First-principles data

## WMoS3Se (P3m1)
GW (G0W0 from PBE) results
calculated E_gap: 1.16 eV

## PdP2 (C2/c), +1.5% biaxial strain in the (001) plane, other dimensions held
PBEsol results
electron effective mass m*: 0.19 m0

## ordered In₀.₈Al₀.₂N (C2/m), +1% isotropic strain within the (001) plane
PBEsol results
unit-cell parameter a: 10.78 Å
b: 3.237 Å
cell length c: 7.893 Å
crystallographic density Dx: 7.758 g/cm^3
mean NN distance: 2.202 Å
shortest bond length from Al to its first coordination sphere: 2.133 Å

## ordered InSe₀.₇₅S₀.₂₅ (P3m1)
PBE+D3(BJ) results
K0: 28 GPa

## rock-salt PbSe (Fm-3m), -1.6% uniaxial strain along [110]
PBEsol results
lowest optical phonon frequency at Γ (imaginary shown as negative): 48.81 cm⁻¹

## Nb₂S₅ (P2/m), at 7.5 GPa
PBEsol results
crystallographic density Dx: 3.837 g/cm^3
mean NN distance: 2.233 Å
shortest Nb–X distance (X any atom): 2.280 Å

## LiHfZr2 (Pmm2), +0.75% uniaxial strain along [001]
PW91 results
mean density of states in a window of roughly ±0.2 eV centred on EF: 1.226 states/eV per atom
⟨vF⟩: 2.483 10⁵ m/s

## Ga₂Al₂P₃As (Pm), +1.2% isotropic strain within the (100) plane
PBE+D3(BJ) results
direction-averaged hole mass mh (harmonic mean): 0.238 m0
strain energy: 3.431 meV/atom
average in-plane stress (tensile positive): 2.149 GPa